Within HSE06 ΔSCF, an Al atom (bonded to 4 O at 1.69 to 1.82 Å; 2.8 Å from the defect's centre; 4.0 Å into the amorphous Al2O3 from the interface) at an O vacancy with added N (charge +4; spin moment 1 μB; 1.5 Å into the amorphous Al2O3 from the interface) in a stack of a-Al2O3/a-InGaZnO4 stack (remark: atoms' shifts narrowly missed their lab check; one small model of the interface; the mean of any spin-split line; includes a wider rearrangement of the stack; an unsure alignment; atoms move off their sites; the frozen core made Al's shifts 12% off in test molecules) is found to have an EB(Al 2p, with defect) − EB(Al 2p, same atom without defect) of 1.05 eV.
An added Al atom (bonded to 4 O at 1.74 to 1.81 Å; 2.9 Å into the amorphous HfO2 from the electrode's outer plane) at Al on Hf's site (2.9 Å into the amorphous HfO2 from the electrode's outer plane) in a stack of metal-insulator-metal stack (amorphous HfO2, Ti3AlC(001) electrodes) was studied in r2SCAN ΔSCF (remark: atoms' shifts narrowly missed their lab check; one small model of the interface; includes a wider rearrangement of the stack; the stack's own moments are left out; the frozen core made Al's shifts 12% off in test molecules), where its ΔEB(Al 2p) relative to the electrode-interior average without the defect equals 3.47 eV.
An Al atom (bonded to 5 O at 1.80 to 2.08 Å; 1.9 Å from the defect's centre; 2.9 Å into the amorphous Al2O3 from the interface at the Ga face (0001) of Al0.25Ga0.75N) at an O vacancy (charge 0; 3.0 Å into the amorphous Al2O3 from the interface at the Ga face (0001) of Al0.25Ga0.75N) in a stack of Al2O3 film on the Al0.25Ga0.75N(0001) substrate was studied in r2SCAN ΔSCF on HSE06 geometries (remark: atoms' shifts narrowly missed their lab check; one small model of the interface; the glass has partly ordered; the frozen core made Al's shifts 12% off in test molecules), where its EB(Al 2p, with defect) − EB(Al 2p, same atom without defect) equals -0.73 eV.
An Al atom (bonded to 3 O at 1.79 to 1.94 Å; 1.6 Å from the defect's centre; 4.1 Å into the amorphous Al2O3 from the interface) at an O vacancy (charge 0; 3.0 Å into the amorphous Al2O3 from the interface) in a stack of a-ZrO2/a-Al2O3 stack was studied in PBEsol ΔSCF on HSE06 geometries (remark: atoms' shifts narrowly missed their lab check; one small model of the interface; the frozen core made Al's shifts 12% off in test molecules), where its EB(Al 2p, with defect) − EB(Al 2p, same atom without defect) equals -1.01 eV, its initial-state Al 2p binding energy shift relative to the same atom in the defect-free structure equals -0.30 eV and its final-state (screening) contribution to the Al 2p binding energy shift relative to the same atom in the defect-free structure equals -0.71 eV.
Within PBEsol ΔSCF on r2SCAN geometries, an Al atom (bonded to 5 O at 1.90 to 1.97 Å and 1 F at 1.91 Å; bonded to the added F; 4.0 Å into the amorphous Al2O3 from the electrode's outer plane) at F on O's site (2.1 Å into the amorphous Al2O3 from the electrode's outer plane) in a stack of amorphous Al2O3 capacitor with TaN(001) electrodes and 4.8 excess O atoms per nm² (remark: atoms' shifts narrowly missed their lab check; one small model of the interface; the stack has a lower, rebuilt form; the shift's zero is unsure by a few tenths of an eV; the frozen core made Al's shifts 12% off in test molecules) is found to have an Al 2p core-level shift relative to the mean binding energy 3 to 5.5 Å from the metal in defect-free amorphous Al2O3 of 0.64 eV, an initial-state component of the Al 2p CLS vs. the mean line in defect-free a-Al2O3 at 3–5.5 Å from the metal of 0.58 eV and a screening part of the Al 2p XPS chemical shift, measured from the mean line position 3–5.5 Å away from the metal in amorphous Al2O3 with the defect absent of 0.06 eV.
Within HSE06 ΔSCF, an Al atom (bonded to 5 O at 1.76 to 2.08 Å; 3.6 Å from the defect's centre; 4.5 Å into the amorphous Al2O3 from the interface) at an O vacancy (charge +2; 3.5 Å into the amorphous Al2O3 from the interface) in a stack of Al2O3-on-germanium system with (001) substrate orientation (remark: atoms' shifts narrowly missed their lab check; one small model of the interface; includes a wider rearrangement of the stack; the frozen core made Al's shifts 12% off in test molecules) is found to have an EB(Al 2p, with defect) − EB(Al 2p, same atom without defect) of 1.79 eV.
An Al atom (bonded to 2 F at 1.78 to 1.92 Å and 3 O at 1.78 to 1.83 Å; bonded to the added F; 0.6 Å into the amorphous Al2O3 from the interface) at an O vacancy with added 2 F (charge 0; 0.9 Å into the amorphous Al2O3 from the interface) in a stack of non-crystalline Al2O3 on the (-201) plane of beta-phase Ga2O3 was studied in HSE06 ΔSCF (remark: atoms' shifts narrowly missed their lab check; one small model of the interface; the glass has partly ordered; the frozen core made Al's shifts 12% off in test molecules), where its ΔBE(Al 2p) vs. the interior mean of defect-free amorphous Al2O3 equals 0.51 eV.
Within PBEsol ΔSCF on r2SCAN geometries, an Al atom (bonded to 4 O at 1.75 to 1.88 Å and 1 H at 1.80 Å; bonded to the added H; 2.8 Å into the amorphous Al2O3 from the electrode's outer plane) at H on O's site (1.5 Å into the amorphous Al2O3 from the electrode's outer plane) in a stack of a-Al2O3 between two W(110) contacts (6.2 extra O/nm²) (remark: atoms' shifts narrowly missed their lab check; one small model of the interface; the stack has a lower, rebuilt form; includes a wider rearrangement of the stack; atoms move off their sites; the frozen core made Al's shifts 12% off in test molecules) is found to have an EB(Al 2p, with defect) − EB(Al 2p, same atom without defect) of -0.25 eV, an initial-state Al 2p binding energy shift relative to the same atom in the defect-free structure of 0.01 eV and a final-state (screening) contribution to the Al 2p binding energy shift relative to the same atom in the defect-free structure of -0.26 eV.